| Crystal | System | Functional | Remark | ΔE$_B$(In 1s, initial state) with respect to the pristine-film In average [eV] | In 1s binding energy shift without final-state effects, relative to the same atom in the absence of the defect [eV] |
|---|---|---|---|---|---|
| low-density amorphous structure of InGaZnO$_4$ at 5.24 grams per cubic centimetre | In atom (bonded to 4 O and 1 H; to 6 O without the defect; 1.87 Å from the defect) at interstitial H (charge -1; as H on metal; nearest metals In at 1.8 Å, In at 1.9 Å, Zn at 2.8 Å, Zn at 3.0 Å and Zn at 3.3 Å) | r2SCAN | not checked against measurements; a learned potential made the glass; usually not the lowest form at this charge; includes a lasting rearrangement of the glass; without the cell's charged background, about 0.2 eV higher per unit of positive charge; with the core hole its sign may differ | -0.06 | 0.28 |